First-principles data

IrRhNiAl3 [P3m1] / DFT (PBEsol) / computed band-gap energy: 0.00 eV